Compound & Space group & System & Functional & Calculated band-gap energy [eV] \\
\hline
WSeTe & No. 186 & two-dimensional structure, 2L & DFT-HSE06 & 1.26 \\